Calculated properties

orthorhombic AlNbO4 (Cmcm), in the AlVO4 lattice
functional: r²SCAN
shear modulus (Hill average): 42.13 GPa
Young's modulus (Hill average): 113.9 GPa
Poisson's ratio (Hill average): 0.352
longitudinal speed of sound in a polycrystal: 6.253 km/s
transverse speed of sound in a polycrystal: 2.986 km/s
elastic Debye temperature: 452.7 K

monoclinic FeCSi (C2/m), NM calculation
functional: optB86b-vdW
remark: doubtful: it includes the strain energy of another functional's geometry
energy relative to the ferromagnetic start: 20.96 meV per Fe atom

Ir2TiGa (Fm-3m)
functional: GGA-PBEsol
formation energy: -0.66 eV per atom

cubic Co7Pt (Fm-3m), +3% equibiaxial strain in (001)
functional: EAM (force field)
volume: 11.6 Å³ per atom

triclinic C10H12N2O4 (P-1)
functional: HSE06+D3(BJ)
formation energy: -0.40 eV per atom

tetragonal ordered Sc2Si0.5Ge0.5O5 (I-4m2)
functional: RS-DDH
theoretical smallest direct gap: 5.466 eV

monoclinic AgGe2Te3 (C2/m), Immm ordering
functional: mBEEF
density of states within about 0.4 eV of the Fermi level: 0.422 states/eV per atom

trigonal Ba3Mg4Zn2Sb6 (P31m)
functional: HSE
volume: 31.3 Å³ per atom

monoclinic ordered TiW0.5Mo0.5Cr (C2/m), in the Zr2WCr2Mo lattice
functional: OFR2
density of states within about 0.2 eV of the Fermi level: 0.588 states/eV per atom

tetragonal Nb3W4Mo (I4/mmm), at 2.5 gigapascals
functional: PET-OMAD-S (machine-learned potential)
volume: 16.1 Å³ per atom

triclinic TaWRh4Ni2 (P1)
functional: PET-OMat-S (machine-learned potential)
formation energy: -0.37 eV per atom

Hg4Se3Te (R3m), +1% biaxial strain in the (0001) plane
functional: CHGNet 0.3.0 (machine-learned potential)
energy relative to the unstrained cell: 0.126 meV/atom
mean in-plane stress, positive in tension: 0.108 GPa